DFT results

alpha-quartz SiO2 (P3221), -3.6% uniaxial strain along [0001], other dimensions held by DFT-PBE → avg. NN distance rNN 1.624 Å, minimum first-shell distance around Si 1.624 Å, maximum first-shell Si–neighbour separation r_max 1.627 Å
monoclinic ordered Sc0.25Al0.25Ga0.5N (Pm, monoclinic), sheared by +3.6% between the [001] and [100] axes by DFT-PBEsol → avg. NN distance rNN 1.930 Å, minimum first-shell distance around Sc 2.019 Å, maximum first-shell Sc–neighbour separation r_max 2.117 Å
Ag2Cu3InSn2 (Pm), +2% uniaxial strain along [010], other dimensions held by DFT-PBE → avg. NN distance rNN 2.718 Å, minimum first-shell distance around Sn 2.751 Å, maximum first-shell Sn–neighbour separation r_max 3.099 Å
tetragonal Mn2CoGaN (P4/mmm, tetragonal), sheared by +2.25% between the [100] and [001] axes by DFT-PBE → avg. NN distance rNN 2.035 Å, minimum first-shell distance around Ga 2.644 Å, maximum first-shell Ga–neighbour separation r_max 2.704 Å
PbCl2 (P42/mnm), on the lattice of CaCl2 by DFT-r2SCAN → avg. NN distance rNN 2.710 Å, average nearest-neighbor distance at the 6-coordinate Pb site 2.748 Å
orthorhombic Mg3Sb2As2P2 (Cmm2, orthorhombic), uniaxial [010] strain of +1%, laterally clamped by DFT-r2SCAN → avg. NN distance rNN 2.659 Å, minimum first-shell distance around As 2.687 Å, maximum first-shell As–neighbour separation r_max 2.811 Å
trigonal Nb2Ti3W3N8 (P3m1, trigonal), (0001)-plane biaxial strain: +3%, cell clamped out of plane by DFT-r2SCAN → avg. NN distance rNN 2.195 Å, minimum first-shell distance around W 2.164 Å, maximum first-shell W–neighbour separation r_max 2.221 Å
tetragonal Sr2PbHf3O9 (P4/mmm, tetragonal), sheared by +3.6% between the [100] and [001] axes by DFT-PBE → avg. NN distance rNN 2.230 Å, minimum first-shell distance around Hf 2.065 Å, maximum first-shell Hf–neighbour separation r_max 2.083 Å